Crystal & Symmetry & Functional & Volume [A^3/atom] \\
\hline
MoSTe & F-43m & revPBE & 24 \\